Simulation summary

1. cubic Cr₃Si (trichromium silicide) in Fm3̄m: PBEsol+SOC (remark: doubtful) density of states within about 0.2 eV of the Fermi level 0.784 states/eV per atom, largest spin moment on one atom 1.354 μB, largest orbital moment on one atom, in size 0.009 μB
2. trigonal SnGeSi₄ in P3m1, -1.6% [0001] uniaxial strain: LDA volume 21.7 Å³ per atom
3. orthorhombic SrO₄Br₂ in Ccce: HSE06+BSE binding energy of the lowest direct exciton 2.147 eV
4. MgAuPdZn in F-43m: r2SCAN-L density of states within about 0.2 eV of the Fermi level 0.318 states/eV per atom, mean Fermi velocity 11.04 10⁵ m/s
5. Sc5Ga3N8 in Pmmm: HSE06 density 5.313 g/cm³, mean distance to the nearest neighbour 2.163 Å, lattice constant a 3.110 Å, lattice constant b 6.196 Å, lattice constant c 8.855 Å, mean distance from the Ga site to its 6 nearest neighbours 2.190 Å
6. tetragonal Ga₄CN₂O in I4̄2m: B1WC computed smallest direct gap 2.760 eV
7. rhombohedral ordered Cd₀.₅Hg₀.₂₅Zn₀.₂₅Te in R3m: r2SCAN+SOC (remark: doubtful: it includes the strain energy of another functional's geometry) energy of formation -0.46 eV per atom
8. orthorhombic InNbO₄ (indium niobate) in Cmcm: PBEsol elastic Debye temperature 350.5 K
9. tetragonal Mg-Hf-Ag compound Mg₄HfAg in P4/mmm: PBEsol (remark: doubtful) resistivity at 300 K 15.0 μΩ cm
10. cubic lithium aluminum silicide LiAlSi in F4̄3m: HSE06 computed smallest direct gap 2.306 eV
11. hexagonal Zn-Au-Al compound ZnAu₂Al in P6₃/mmc, lattice parameters set to MgAu₂Al values: SOGGA density of states within about 0.2 eV of the Fermi level 0.204 states/eV per atom
12. Y3TiO in Pm-3m: SevenNet-l3i5 (machine-learned potential) lowest optical phonon at the zone centre (negative if imaginary) 105.5 cm⁻¹
13. monoclinic Ni-Cu-Al compound Ni₂Cu₃Al₂ in C2/m: HSE06 density of states within about 0.4 eV of the Fermi level 0.263 states/eV per atom
14. orthorhombic LaYBi₂O₄Se₂ in Amm2: LDA mean electron mass 0.22 electron masses
15. InAlP2 in I-42d, +1.5% biaxial strain in the (001) plane: LDA volume 22.5 Å³ per atom
16. hexagonal Ni-Sn compound NiSn in P6₃/mmc: r²SCAN lowest optical phonon at the zone centre (negative if imaginary) 135.3 cm⁻¹